Calculated properties

Compound & Space group & Case & Method & Electron affinity [eV] \\
\hline
Al5AsP3Sb & R3m, no. 160 & (11-20) facet, slab thickness = 4.0 Å & DFT-PBEsol & 3.84 \\